PBEsol run on Al3PAs2 in Imm2 (remark: doubtful) finished: m_e* = 0.31 m_0
CHGNet 0.3.0 (machine-learned potential) run on TaSi in Cmcm (remark: without LO-TO splitting) finished: maximum zone-center phonon frequency (no LO-TO splitting) = 343 cm⁻¹
r2SCAN run on SiN2 in Pa-3, +1.2% biaxial strain in the (001) plane finished: static relative permittivity = 11.1
r2SCAN run on Mo2V4N3 in C2 finished: atomic volume = 11.0 Å³/atom
PBEsol run on In6ZrAl in P4/mmm finished: formation energy = -0.06 eV per atom
r2SCAN run on Zn4MgTe3Se2 in P1 finished: mass density = 5.087 g cm⁻³, average nearest-neighbor distance ⟨d_NN⟩ = 2.536 Å, cell length a = 6.002 Å, cell parameter along the b axis = 7.324 Å, c-axis length = 7.353 Å, average distance from Se to its 4 nearest neighbors = 2.495 Å
PBEsol run on AlCuPt2 in P4/mmm finished: N(E) within ~0.2 eV of E_F = 0.190 states/eV per atom, mean Fermi velocity ⟨v_F⟩ = 6.193 10⁵ m/s, isotropically averaged Drude plasma energy = 4.097 eV, ab-plane unscreened plasma frequency = 3.652 eV, intraband plasma frequency ω_p (E ∥ c) = 4.867 eV, product of resistivity and electron mean free path, averaged over directions = 21.04 10⁻¹⁶ Ω m²
GW (G0W0 from r²SCAN) run on Cd6ZnS7 in R3m finished: calculated E_g (direct) = 2.185 eV